First-principles data

Within r2SCAN, Bi2InS4I (C2/m, No. 12) (ε_biax = -1.5% in the (001) plane) is found to have a longest I bond length in the first coordination shell of 4.140 Å and an εzz (z normal to the (001) plane) of 1.291 %.
Within HSE06, RbCdInI4Br2 (C2, No. 5) (ε_biax = +1.5% in the (001) plane) is found to have a longest I bond length in the first coordination shell of 3.024 Å and an εzz (z normal to the (001) plane) of -1.855 %.
Within r2SCAN+rVV10, CoI3 (C2/m, No. 12) (uniaxial [010] strain of +1.6%) is found to have a longest I bond length in the first coordination shell of 2.611 Å and a ⟨ε⊥⟩ of -0.369 %.
C3H9ISn (P2_1/m, No. 11) (at 1.5 GPa) was studied in r2SCAN+D3(BJ) (remark: doubtful), where its longest I bond length in the first coordination shell equals 3.219 Å and its volume change equals -14.25 %.
TiBrI2 (Ama2, No. 40) (uniaxial [010] strain of +1%) was studied in r2SCAN+D3(BJ), where its longest I bond length in the first coordination shell equals 2.792 Å and its ⟨ε⊥⟩ equals -0.126 %.
C4H6I2N2Zn (Cmcm) (at 2 GPa) was studied in r2SCAN+D3(BJ), where its longest I bond length in the first coordination shell equals 2.515 Å and its volume change equals -13.34 %.
K2TiBr4I2 (C2/m, No. 12) (at 3 GPa) was studied in HSE06, where its longest I bond length in the first coordination shell equals 2.727 Å and its volume change equals -16.72 %.